DFT results

La1 N4 Sc1 Sr3 in P21/c | DFT-r2SCAN | formation energy per atom: -1.16 eV/atom
VO in P63/mmc | DFT-HSE06 | formation energy per atom: -2.20 eV/atom [experiment: VO (face-centred cubic, Fm-3m): formation enthalpy = -431.8 kJ/mol (298 K)]